Simulation summary

Pca21-phase HfO2 doped with 12.5% Y and 6.25% Ti (cation-site basis) and containing 3.12% compensating O vacancies (O-site basis), stress-free, one quasi-random Hf26Y4Ti2O62 cell, uniform polarization reversal with oxygen crossing the cation planes, through Pbcm by DFT (LDA) (remark: not checked against measurements; the polar phase is strongly distorted) → switching barrier 158.0 meV per formula unit, energy of the reversed state relative to the start, with the dopants left in place 37.4 meV per formula unit, spontaneous polarization (half the charge switched along c) 71.0 μC/cm²
polar orthorhombic (Pca21) HfO2 with Ce on 6.25% of the cation sites, (001) film at +1% biaxial strain, one quasi-random Hf30Ce2O64 cell, uniform polarization reversal with oxygen crossing the cation planes, through Pbcm by HSE06 on r²SCAN+rVV10 geometries (remark: not checked against measurements) → switching barrier 201.7 meV per formula unit
polar orthorhombic ZrO2 (space group Pca2_1) with 6.25% of the cations replaced by Mg and 6.25% by Mo, stress-free, one quasi-random Zr28Mg2Mo2O64 cell, uniform polarization reversal through the tetragonal structure by DFT (r2SCAN) (remark: not checked against measurements) → switching barrier 19.0 meV per formula unit, energy of the reversed state relative to the start, with the dopants left in place -0.4 meV per formula unit, spontaneous polarization (half the charge switched along c) 49.3 μC/cm²
Al-doped ferroelectric ZrO2 (Pca21, 6.25% cation substitution, 1.56% of O sites vacant for charge compensation) with dopants filling adjacent (001) cation planes one after another, stress-free, Zr30Al2O63 cell, uniform polarization reversal with the polar and spacer layers swapping roles by DFT (LDA) (remark: not checked against measurements) → switching barrier 34.1 meV per formula unit, energy of the reversed state relative to the start, with the dopants left in place 28.9 meV per formula unit, spontaneous polarization (half the charge switched along c) 46.9 μC/cm²
polar orthorhombic Hf0.5Zr0.5O2 (Pca2₁) with N on 3.12% of anion sites, charge-compensated by vacancies on 1.56% of O sites, (001) film at -2% biaxial strain, one quasi-random Hf16Zr16O61N2 cell, uniform polarization reversal with oxygen crossing the cation planes, through Pbcm by DFT-PBEsol (remark: not checked against measurements) → switching barrier 139.9 meV per formula unit, energy of the reversed state relative to the start, with the dopants left in place 17.4 meV per formula unit, spontaneous polarization (half the charge switched along c) 66.2 μC/cm²
vacancy-compensated Eu-doped Pca2₁ ZrO2, Eu on 6.25% of cation sites and vacancies on 1.56% of O sites, stress-free, one quasi-random Zr30Eu2O63 cell, lowest unconstrained path found for polarization reversal in 32 formula units by DFT-PBEsol (remark: not checked against measurements) → switching barrier 15.3 meV per formula unit
wurtzite ZnO alloyed with Na and Ga at 4.17% and 4.17% of the cation sites, respectively, stress-free, one quasi-random Zn44Na2Ga2O48 cell, uniform polarization reversal through the layered hexagonal structure by DFT (LDA) (remark: not checked against measurements) → switching barrier 108.9 meV per formula unit, energy of the reversed state relative to the start, with the dopants left in place 1.8 meV per formula unit, spontaneous polarization (half the charge switched along c) 87.4 μC/cm²
wurtzite GaN with Mg on 25% of the cation sites and Ge on 25% of the cation sites, stress-free, one quasi-random Ga24Mg12Ge12N48 cell, uniform polarization reversal through the layered hexagonal structure by HSE06 on r²SCAN+rVV10 geometries (remark: not checked against measurements) → switching barrier 385.9 meV per formula unit
vacancy-compensated La-doped Pca2₁ HfO2, La on 6.25% of cation sites and vacancies on 1.56% of O sites, (001) film at -1% biaxial strain, one quasi-random Hf30La2O63 cell, lowest unconstrained path found for polarization reversal in 32 formula units by DFT (LDA) (remark: not checked against measurements) → switching barrier 39.0 meV per formula unit
vacancy-compensated Be-doped Pca2₁ HfO2, Be on 3.12% of cation sites and vacancies on 1.56% of O sites, (001) film at +2% biaxial strain, one quasi-random Hf31BeO63 cell, uniform polarization reversal with the polar and spacer layers swapping roles by DFT-PBEsol (remark: not checked against measurements) → switching barrier 26.7 meV per formula unit, energy of the reversed state relative to the start, with the dopants left in place 6.0 meV per formula unit, spontaneous polarization (half the charge switched along c) 40.8 μC/cm²
wurtzite AlN alloyed with Zn and Ti at 8.33% and 8.33% of the cation sites, respectively, (0001) film at +3% biaxial strain, one quasi-random Al40Zn4Ti4N48 cell, lowest unconstrained path found for polarization reversal in 48 formula units by DFT-PBEsol (remark: not checked against measurements) → switching barrier 65.0 meV per formula unit
polar orthorhombic Hf0.5Zr0.5O2 (space group Pca2_1) with 6.25% of the cations replaced by Y and 6.25% by P, stress-free, one quasi-random Hf14Zr14Y2P2O64 cell, uniform polarization reversal with oxygen crossing the cation planes, through Pbcm by r²SCAN+rVV10 (remark: not checked against measurements) → switching barrier 151.0 meV per formula unit, energy of the reversed state relative to the start, with the dopants left in place 8.5 meV per formula unit, spontaneous polarization (half the charge switched along c) 81.3 μC/cm²
wurtzite GaN alloyed with Sr and Ge at 8.33% and 8.33% of the cation sites, respectively, stress-free, one quasi-random Ga40Sr4Ge4N48 cell, uniform polarization reversal through the layered hexagonal structure by DFT (LDA) (remark: not checked against measurements) → switching barrier 437.7 meV per formula unit, energy of the reversed state relative to the start, with the dopants left in place 3.7 meV per formula unit, spontaneous polarization (half the charge switched along c) 131.8 μC/cm²
wurtzite AlN with Be on 16.7% of the cation sites and Sn on 16.7% of the cation sites, stress-free, one quasi-random Al32Be8Sn8N48 cell, lowest unconstrained path found for polarization reversal in 48 formula units by r²SCAN+rVV10 (remark: not checked against measurements) → switching barrier 75.1 meV per formula unit
wurtzite ZnO with Li on 8.33% of the cation sites and Sc on 8.33% of the cation sites, stress-free, one quasi-random Zn40Li4Sc4O48 cell, uniform polarization reversal through the layered hexagonal structure by HSE06 on r²SCAN+rVV10 geometries (remark: not checked against measurements) → switching barrier 67.6 meV per formula unit
vacancy-compensated Gd-doped Pca2₁ HfO2, Gd on 6.25% of cation sites and vacancies on 1.56% of O sites, (001) film at -2% biaxial strain, one quasi-random Hf30Gd2O63 cell, uniform polarization reversal with the polar and spacer layers swapping roles by DFT (r2SCAN) (remark: not checked against measurements) → switching barrier 71.8 meV per formula unit, energy of the reversed state relative to the start, with the dopants left in place 24.9 meV per formula unit, spontaneous polarization (half the charge switched along c) 53.7 μC/cm²
wurtzite AlN with Ca on 16.7% of the cation sites and Si on 16.7% of the cation sites, (0001) film at 0% biaxial strain, one quasi-random Al32Ca8Si8N48 cell, lowest unconstrained path found for polarization reversal in 48 formula units by HSE06 on r²SCAN+rVV10 geometries (remark: not checked against measurements) → switching barrier 64.4 meV per formula unit
polar orthorhombic (Pca21) ZrO2 with La on 6.25% of the cation sites and compensating vacancies on 1.56% of the O sites, (111) film at +1% biaxial strain, one quasi-random Zr30La2O63 cell, lowest unconstrained path found for polarization reversal in 32 formula units by HSE06 on r²SCAN+rVV10 geometries (remark: not checked against measurements) → switching barrier 35.4 meV per formula unit
vacancy-compensated Be-doped Pca2₁ ZrO2, Be on 3.12% of cation sites and vacancies on 1.56% of O sites, (001) film at +2% biaxial strain, one quasi-random Zr31BeO63 cell, uniform polarization reversal with oxygen crossing the cation planes, through Pbcm by DFT-PBEsol (remark: not checked against measurements) → switching barrier 143.3 meV per formula unit, energy of the reversed state relative to the start, with the dopants left in place 14.5 meV per formula unit, spontaneous polarization (half the charge switched along c) 73.7 μC/cm²
wurtzite AlN alloyed with Ca and Zr at 16.7% and 16.7% of the cation sites, respectively, (0001) film at +1% biaxial strain, one quasi-random Al32Ca8Zr8N48 cell, lowest unconstrained path found for polarization reversal in 48 formula units by r²SCAN+rVV10 (remark: not checked against measurements) → switching barrier 41.4 meV per formula unit
polar orthorhombic (Pca21) HfO2 with Sc on 6.25% of the cation sites and compensating vacancies on 1.56% of the O sites, (111) film at +1% biaxial strain, one quasi-random Hf30Sc2O63 cell, uniform polarization reversal through the tetragonal structure by DFT-PBEsol (remark: not checked against measurements; the tetragonal structure is distorted) → switching barrier 59.7 meV per formula unit, energy of the reversed state relative to the start, with the dopants left in place 6.4 meV per formula unit, spontaneous polarization (half the charge switched along c) 48.6 μC/cm²
vacancy-compensated Sr-doped Pca2₁ Hf0.5Zr0.5O2, Sr on 3.12% of cation sites and vacancies on 1.56% of O sites, (111) film at +3% biaxial strain, one quasi-random Zr16Hf15SrO63 cell, uniform polarization reversal with the polar and spacer layers swapping roles by HSE06 on r²SCAN+rVV10 geometries (remark: not checked against measurements; may be too low, as this method's own top may lie elsewhere) → switching barrier 19.9 meV per formula unit
polar orthorhombic Hf0.5Zr0.5O2 (space group Pca2_1) with 3.12% of the cations replaced by Ge and 3.12% by Ti, stress-free, one quasi-random Hf15Zr15GeTiO64 cell, uniform polarization reversal with oxygen crossing the cation planes, through Pbcm by HSE06 on r²SCAN+rVV10 geometries (remark: not checked against measurements) → switching barrier 180.2 meV per formula unit
Al-doped ferroelectric orthorhombic ZrO2 (Pca2_1, 12.5% of cation sites) with charge-compensating vacancies on 3.12% of the O sites and the dopants successively filling adjacent cation planes perpendicular to the a axis, stress-free, Zr28Al4O62 cell, lowest unconstrained path found for polarization reversal in 32 formula units by DFT-PBEsol (remark: not checked against measurements; the polar phase is strongly distorted) → switching barrier 38.6 meV per formula unit